Calculations on a (11-20) slab of TiSiC2 (R3m) (t_film = 9.6 Å) with HSE03 yield a conduction band minimum below the vacuum level of 3.22 eV.

Calculations on a sheet of HfSSe (P3m1) (3 layers) with DFT (LDA) (remark: doubtful) yield a conduction band minimum below the vacuum level of 5.62 eV.

With HSE03, we obtain for a (101) slab of Mg4SiGe (P4/mmm) (t_film = 14.5 Å) a conduction band minimum below the vacuum level of 2.76 eV.

With HSE06@PBE, we obtain for a freestanding sheet of Sn2Pt2Se5S3 (remark: doubtful: the reference from which the result counts may be unsound) a conduction band minimum below the vacuum level of 4.35 eV.

With DFT-PBEsol, we obtain for a (010) slab of InSc2N3 (Immm) (t_film = 4.5 Å) a conduction band minimum below the vacuum level of 2.75 eV.

Calculations on a (11-20) slab of Al2AsBi (R3m) (t_film = 8.6 Å) with DFT-PBEsol yield a conduction band minimum below the vacuum level of 3.89 eV.

With DFT (LDA), we obtain for a sheet of SnGe3I8 (R-3m) (3 layers) a conduction band minimum below the vacuum level of 3.98 eV.

With HSE06@PBE, we obtain for the (010) surface of monoclinic ZrO2 (P21/c) (7.9 Å film) a conduction band minimum below the vacuum level of 1.35 eV. In experiments on ZrO2 (phase not stated), the electron affinity is 2.07 eV.

With rSCAN, we obtain for a (010) slab of Si3GeC2 (Cc) (t_film = 10.1 Å) a conduction band minimum below the vacuum level of 4.87 eV.

Calculations on a (100) slab of costibite cobalt antimony sulfide (Pmn2_1) (t_film = 3.6 Å) with DFT-PBEsol yield a conduction band minimum below the vacuum level of 4.60 eV.

With PBE+D3, we obtain for a freestanding sheet of Bi4S3Te3 (C2/m) (1 monolayer) a conduction band minimum below the vacuum level of 4.96 eV.

Calculations on a (11-20) surface slab of sodium yttrium fluoride (NaYF4) (around 8 Å thick, {110} surface in the parent cubic setting) with DFT-PBEsol yield a conduction band minimum below the vacuum level of 1.22 eV.